DFT results

crystal	space group	functional	remark	energy of mixing from MgZnGeS4 and MgZnGeSe4 in the I-4 structure [meV/atom]
MgZnGeSe₃S	P1	DFT-HSE06	doubtful: it includes the strain energy of another functional's geometry	3.177
MgZnGeSeS₃	P1	DFT-HSE06	doubtful: it includes the strain energy of another functional's geometry	3.092